BaS [Fm-3m], on the lattice of PbS | HSE | calculated VBM–CBM gap: 2.44 eV [expt.: unstrained BaS (NaCl type, Fm-3m): band gap = 3.81 eV (single crystal, 2 K, indirect, X conduction band to Gamma valence band)]
InGaSb2 [P3m1], +1.8% shear strain between [1-100] and [0001] | SevenNet-l3i5 (machine-learned potential) | E_strain: 0.409 meV per atom | shear stress component: 0.218 GPa